Simulation summary

According to r²SCAN+rVV10, CsRbSb2Se4 in C2 has a first-neighbor distance r(Sb–Se) of 2.57 Å, a first-neighbor distance r(Cs–Se) of 3.51 Å and a first-neighbor distance r(Rb–Se) of 3.51 Å.